{"compound": "Sn₂CaSrO₆", "space_group": "Pmn2₁, no. 31", "method": "DFT-r2SCAN", "ε(0)": 15.8}
{"compound": "PdSr₂H₄", "space_group": "Pnma, no. 62", "method": "DFT-r2SCAN", "ε(0)": 14.0}
{"compound": "SrSc2F8", "space_group": "C2/m", "method": "DFT-r2SCAN", "ε(0)": 12.4}
{"compound": "BTe", "space_group": "R-3m, no. 166", "method": "r2SCAN and r2SCAN+rVV10", "ε(0)": 8.9}
{"compound": "Mn₃SiS₂F₆", "space_group": "C2, no. 5", "method": "r2SCAN+U and HSE06", "ε(0)": 9.5}
{"compound": "Sn₂Tl₂S₅", "space_group": "C2/c, no. 15", "method": "r2SCAN and r2SCAN+rVV10", "ε(0)": 18.7}
{"compound": "SnO(SO4)", "space_group": "C2/c", "method": "DFT-r2SCAN", "ε(0)": 7.9}
{"compound": "BaCuP", "space_group": "P-6m2", "method": "DFT-r2SCAN", "ε(0)": 19.1}
{"compound": "HfTa(PO4)3", "space_group": "R3c", "method": "DFT-r2SCAN", "ε(0)": 9.1}
{"compound": "RuBi₂CaO₆", "space_group": "C2, no. 5", "method": "r2SCAN and HSE06", "ε(0)": 50.4}
{"compound": "AuMgF₅", "space_group": "P-1, no. 2", "method": "DFT-r2SCAN", "ε(0)": 4.8}
{"compound": "Ti₂CaSrGe₂O₁₀", "space_group": "P2₁, no. 4", "method": "DFT-r2SCAN", "ε(0)": 28.4}